perovskite-type PbTiO3, (111)-oriented film, -2% biaxial strain, Cm, a_pc ≤ b_pc ≤ c_pc, single-domain, 0 K, clamped by DFT-LDA (remark: the same calculation in r2SCAN+rVV10 missed its lab check; functionals give different space groups; the cell is polar, so this may be a frozen ferroelectric's response; one mode may be slightly unstable; r2SCAN+rVV10 missed a lab check of how strain shifts anatase's soft mode) => induced out-of-plane polarisation at a field of 1 MV/cm, in the softer sense 4.77 μC/cm², dielectric energy storage density under 1 MV/cm perpendicular to the film for the softer field sign 2.49 J/cm³